According to vdW-DF-cx, an arsenic dopant on a sulfur site (As(S)) (site 1 of 4) in NbMoS4 [#8] (1 of 24 replaced) (remark: doubtful: it includes the strain energy of another functional's geometry) has a ΔE_sub of 2.19 eV.
At the DFT (r2SCAN) level, ZnCr2O4 [#141] shows a maximum atom-resolved spin moment of 2.832 Bohr magnetons.
According to DFT (r2SCAN), a MnCo3(110) slab [#47] (slab thickness = 8.1 Å) (remark: doubtful: it includes the strain energy of another functional's geometry) has a surface energy of 1.84 J/m2.
According to PBE+D3, an orthorhombic ZnAs(001) slab (slab thickness = 3.8 Å) (remark: doubtful: it includes the strain energy of another functional's geometry) has a surface energy of 0.72 J/m2.
According to DFT (PBEsol), a CoNiCu(100) slab [#12] (slab thickness = 12.2 Å) has a calculated band-gap energy of 0.00 eV.
At the PET-OMat-S (machine-learned potential) level, a SnGe(10-10) slab [#186] (hydrogen-terminated film, 11.1 Å thick) shows an E_surf with the bulk solid and H2 molecules as reference states of 0.309 J/m2.
According to MACE-MPA-0+D3(BJ) (machine-learned potential), a neutral lithium interstitial (Li(i)) in In2AlGaO6 [#146] (40-atom supercell, elemental reference states) has a formation energy of -0.82 eV.
At the DFT (PBE) level, a TiVO4(100) slab [#31] (slab thickness = 7.3 Å) shows a magnetic moment of 0.10 μB per atom.
According to DFT (PBE), a neutral vacant niobium site (Va(Nb)) in ZrNbN2 [#187] (simulation box of 36 atoms) has an average outward breathing displacement of the defect's nearest neighbours of 0.119 Å and a max. displacement of host atoms of 0.138 Å.
At the GLLB-SC level, a (001)-oriented slab of HfO2 (thickness of about 8 Å, with substitution of the outermost Hf by W) shows a calculated Eg^dir of 1.532 eV.
At the DFT (PBEsol) level, SnGe9Si2 [#156] shows a cell length a of 4.020 Å and a c lattice constant of 19.94 Å.
According to DFT (r2SCAN), a chlorine dopant on a sulfur site (Cl(S)) in Zr2CS MAX phase [#194] (1 of 8 replaced) has a ΔE_sub of 1.29 eV.